We ran LDA on B2CS (P3m1, #156) (remark: doubtful: it relaxed to a cell whose proportions differ from the given one's by over 8%) and found that its elastic Debye temperature is 1191 K.
When the tantalum niobium carbide TaNbC2 (R-3m, #166) is calculated with PBEsol, the elastic Debye temperature is 657.2 K.
When LiYTe2 (R3m) is calculated with PBE, the elastic Debye temperature is 100.4 K.
We ran PET-MAD-S 1.6 (machine-learned potential) on Al4PAs3 (Amm2) and found that its elastic Debye temperature is 412.3 K.
We ran MACE-MPA-0 (machine-learned potential) on SiO2 (P6222) and found that its elastic Debye temperature is 541.4 K. In the lab, SiO2 (alpha-quartz, P3121) shows a Debye temperature of 572 K (single crystal, 298 K, from elastic constants).
We ran PBEsol+D3 on NaOH (Pbcm, #57) and found that its elastic Debye temperature is 504.9 K.
We ran LDA on Al2AsP (P3m1, #156) and found that its elastic Debye temperature is 440.3 K.
We ran MACE-MPA-0 (machine-learned potential) on the Co-Fe compound CoFe (Pm-3m, #221) and found that its elastic Debye temperature is 540.6 K.
When the gallium aluminum phosphide GaAl2P3 (P3m1, #156) is calculated with PBEsol, the elastic Debye temperature is 489.6 K.
We ran PBE on the tantalum zirconium carbide TaZrC2 (P4/mmm, #123) and found that its elastic Debye temperature is 636.7 K.
When Heusler VMn2Al is calculated with PBEsol (remark: doubtful), the elastic Debye temperature is 594.3 K.
We ran PBEsol on Zn3STe2 (P3m1) and found that its elastic Debye temperature is 248.5 K.
We ran PET-OMAD-S (machine-learned potential) on LiNbO3 (P4/mbm) and found that its elastic Debye temperature is 683.4 K. In the lab, LiNbO3 (R3c) shows a Debye temperature of 503 K (diffraction, niobium-rich crystal, X-ray Debye-Waller factor).
We ran PBEsol on the gallium aluminum nitride Ga2AlN3 (Immm, #71) and found that its elastic Debye temperature is 812.8 K.
We ran PBEsol on ScNO4 (I41/amd, #141) and found that its elastic Debye temperature is 657.5 K.
We ran PBEsol on SnGe4Si7 (Cm, #8) and found that its elastic Debye temperature is 429.2 K.
When the gallium aluminum phosphide GaAlP2 (P3m1, #156) is calculated with PBEsol, the elastic Debye temperature is 465.4 K.
When SnSiO4 (I-4m2, #119) is calculated with PBE, the elastic Debye temperature is 537.2 K.
We ran MACE-MPA-0 (machine-learned potential) on AuS (Fm-3m) and found that its elastic Debye temperature is 197.5 K.
We ran MACE-MPA-0 (machine-learned potential) on SnGe3Si2N8 (Pm, #6) and found that its elastic Debye temperature is 536.6 K.
We ran optB88-vdW on the Li-Au compound LiAu2 (P-3m1, #164) and found that its elastic Debye temperature is 171.4 K.
When the scandium indium oxide ScInO3 (R32, #155) is calculated with r2SCAN, the elastic Debye temperature is 529.4 K.
We ran PBE on matlockite-type BaFCl (P4/nmm) and found that its elastic Debye temperature is 232.9 K.
We ran PBE on CuAu-ordered InGaSb2 (P-4m2) (remark: doubtful: the k-mesh, or the interpolation on it, may be too coarse) and found that its elastic Debye temperature is 188.5 K.